DFT results

DFT-r2SCAN gives zinc-blende BP [F-43m] a m*_DOS (electrons) of 1.4 mₑ, an effective conduction band density of states (300 K) of 4e+19 per cm³, a splitting between the lowest and second-lowest conduction bands of 0.39 eV, a hole effective mass of 0.35 mₑ, a mdh* of 1.2 mₑ and an effective density of states in the valence band at 300 K of 3.3e+19 per cm³.
DFT-r2SCAN predicts that Pa2SrBa3N6 [C2/m] has a m*_DOS (electrons) of 0.57 mₑ, an effective conduction band density of states (300 K) of 1.1e+19 per cm³, a splitting between the lowest and second-lowest conduction bands of 0.82 eV, a hole effective mass of 0.81 mₑ, a mdh* of 1.5 mₑ and an effective density of states in the valence band at 300 K of 4.5e+19 per cm³.